Simulation summary

Au$_{2}$CLa$_{6}$ (P2$_{1}$/c) by DFT (r2SCAN) -> total DOS at the Fermi energy calculated with SOC 0.88 per eV per atom
HgZr (P4/mmm) by DFT (r2SCAN) -> total DOS at the Fermi energy calculated with SOC 0.56 per eV per atom
Sc4Ta2In3C3 (C2/c) by DFT (r2SCAN) -> total DOS at the Fermi energy calculated with SOC 0.48 per eV per atom
Pt$_{2}$Ta$_{3}$Ti$_{3}$ (Pmm2) by DFT (r2SCAN) -> total DOS at the Fermi energy calculated with SOC 0.45 per eV per atom, spin-orbit-corrected cohesive energy E$_{coh}$ 6.48 eV/atom
Sr8PtBi5 (I-4) by r2SCAN+rVV10 -> total DOS at the Fermi energy calculated with SOC 0.42 per eV per atom
U5Mo10B24 (Pmmn) by DFT (r2SCAN) -> total DOS at the Fermi energy calculated with SOC 0.45 per eV per atom
LaAuGa2 (Cmcm) by DFT (r2SCAN) -> total DOS at the Fermi energy calculated with SOC 0.46 per eV per atom
Au$_{4}$LaMg$_{2}$Zn (R$\bar{3}$m) by DFT (r2SCAN) -> total DOS at the Fermi energy calculated with SOC 0.49 per eV per atom
MoTaTi (Cm) by DFT (r2SCAN) -> total DOS at the Fermi energy calculated with SOC 1.13 per eV per atom
Au$_{2}$Mg$_{3}$Y$_{2}$ (C2/m) by DFT (r2SCAN) -> total DOS at the Fermi energy calculated with SOC 0.49 per eV per atom
IrNiScY (F$\bar{4}$3m) by DFT (r2SCAN) -> total DOS at the Fermi energy calculated with SOC 0.54 per eV per atom, spin-orbit-corrected cohesive energy E$_{coh}$ 5.43 eV/atom
La$_{14}$Pt$_{6}$Ru$_{3}$ (P3m1) by DFT (r2SCAN) -> total DOS at the Fermi energy calculated with SOC 0.88 per eV per atom, spin-orbit-corrected cohesive energy E$_{coh}$ 5.26 eV/atom